First-principles data

r²SCAN+rVV10 run on unsupported (110) nanosheet comprising 8 cationic layers of orthorhombic Pca21-Hf0.5Zr0.5O2, polarization along c, alternating Hf/Zr cation planes, biaxially strained by -1.5%, bare surfaces (remark: the same calculation in HSE06 missed its lab check; the k-mesh can miss a band edge) finished: E_vac − E_VBM(bulk) averaged over both surfaces = 6.16 eV
DFT-PBEsol run on Ta (Im-3m, no. 229), random distribution of P on the Ta sublattice, 6.0 defects per 100 lattice sites finished: crystal density = 16.5 g cm⁻³, volume change relative to the perfect crystal with the same number of lattice sites (uncertainty at least 0.5 percentage points) = -1.6 %
ωB97X-D3(BJ) run on the transition state of the gas-phase silylation Ni(CH2CHCH2)Cp + SiH4 → Ni(SiH3)Cp + CH3CHCH2, triplet path finished: imag. freq. (abs. value) = 1193 cm^-1, length of the extra nickel-hydrogen bond connecting the two reaction partners = 1.63 Å, Ni–H Mayer BO (additional inter-reactant bond) = 0.34, sum of Hirshfeld charges on the atoms of the first reactant = 0.09 e, N_α − N_β on the first reactant fragment = 1.91
HSE06 on r²SCAN geometries run on phosphorus-doped Si3Ge (space group P-4m2) at a dopant concentration of 1.5×10²¹ cm⁻³ (4.17% of the silicon sites), ordered alloy, periodic array of neutral dopants, site beside 4 Si, at the undoped r2SCAN lattice, site symmetry -42m, no spin-orbit coupling (remark: this method missed its lab check; another form is close in energy, and other methods may prefer it; the sampled k-points may miss some valleys) finished: conductivity effective mass of the undoped host with an equal electron concentration in jellium = 0.438 m_0, unscreened plasma energy ħω_p of the undoped host at the same electron density in jellium = 2.18 eV
DFT (LDA) run on orthorhombic Pca2_1 ZrO2 with Al and Sc on 3.12% and 3.12% of the cation sites and compensating V_O on 1.56% of the O sites, zero stress, one Zr30AlScO63 special quasirandom structure (SQS) (remark: not checked against measurements) finished: polycrystalline bulk modulus in the Hill approximation = 219 GPa, isotropic aggregate shear modulus, (G_V + G_R)/2 = 97 GPa
ωB97M-V//ωB97X-D3(BJ) run on gas-phase fragmentation of the rearranged CHFI2⁺ cation to CFI2⁺ and atomic hydrogen (remark: not checked against measurements) finished: reaction energy for dissociation at 0 K = 2.38 eV
scalar-relativistic r²SCAN run on free pair of neutral chromium and lead atoms, energetically lowest electronic state obtained finished: energy spacing of the two most stable electronic configurations identified at an interatomic distance of 0.3 Å = 0.23 eV, energy spacing of the two most stable electronic configurations identified at an interatomic distance of 0.5 Å = 0.43 eV, energy spacing of the two most stable electronic configurations identified at an interatomic distance of 1 Å = 0.63 eV, energy spacing of the two most stable electronic configurations identified at an interatomic distance of 1.1 Å = 0.23 eV, energy spacing of the two most stable electronic configurations identified at an interatomic distance of 1.2 Å = 0.23 eV, energy spacing of the two most stable electronic configurations identified at an interatomic distance of 1.3 Å = 0.01 eV
DFT (r2SCAN) run on diffusion of the Ni vacancy along the coincidence interface of NiAl(110) with bcc Ta(110), 2:3 surface cells in registry, relative rotation 0°, tantalum strained by 0.1% and 0.1% (remark: this method missed its lab check; an idealized interface) finished: barrier height for diffusive migration along [001] = 1.44 eV
PBE0-D4//rev-vdW-DF2 run on gaseous Al2(C4H10NO)2(Me)4 in the saturated vapor over solid Al2(C4H10NO)2(Me)4 (C4H10NO has SMILES CNCCC[O-]), molecular crystal, space group P21/c, 2 formula units per primitive cell (remark: the same calculation in rev-vdW-DF2 missed its lab check on differences between like compounds; melting and decomposition are ignored; this method overstates metal-organics' vapor pressures, on average over tenfold) finished: vapor mole fraction y_i at P_sat = 1 Torr = 0.64
rev-vdW-DF2//r²SCAN+rVV10 run on clean TiN (100) facet, reaction SiPh(OMe)3 → C9H13O3Si* + H* (by C-H scission, with the H going to the surface's N; SiPh(OMe)3 = trimethoxy(phenyl)silane), cell footprint 1.16 nm² (remark: r2SCAN+rVV10 missed its lab check on barriers; crowded by its periodic images) finished: activation energy E_a referenced to the adsorbed state = 1.35 eV
r²SCAN+rVV10 run on α-cristobalite SiO2(101) with 4.9 single silanols per nm², reaction O-MoCl4* + BEt3 → O-MoEtCl3* + BEt2Cl (ligand swap with a co-reactant; following O-H* + MoCl5 → O-MoCl4* + HCl; the grafted Mo is bonded to one O of the surface), 1.63 nm² cell (remark: not checked against measurements) finished: E_a (relative to the adsorbed state) = 0.62 eV, ΔE‡ measured from the infinitely separated reactants = 0.19 eV, reverse activation energy from the adsorbed products = 0.58 eV, overall reaction barrier, maximum energy rise from any state to a subsequent state, including product desorption = 0.62 eV
r²SCAN with HSE06 band edges run on zinc-blende GaP (F-43m), Co on Ga's site, in the growth that favours it most, with chemical potentials relative to the elements of -0.38 eV for Co and -0.39 eV for Ga (remark: not checked against measurements) finished: formation energy (charge +2, Fermi level at VBM) = 1.78 eV, formation energy (charge 0, Fermi level at VBM) = 1.87 eV, formation energy (charge -1, Fermi level at VBM) = 2.17 eV, formation energy (charge -2, Fermi level at VBM) = 4.10 eV, formation energy (charge -3, Fermi level at VBM) = 6.96 eV, midgap formation energy = 1.04 eV